{"formula": "Au2Cu", "sg": "P-3m1", "case": "Fe substituting for Cu, 1 in 9", "xc": "GGA-PBE", "ΔE_sub [eV]": 0.7}
{"formula": "Hf3ZrO8", "sg": "Pmm2", "case": "N substituting for O (site 6 of 6), 1 in 16", "xc": "GGA-PBEsol", "remark": "doubtful: it includes the strain energy of another functional's geometry", "ΔE_sub [eV]": 5.3}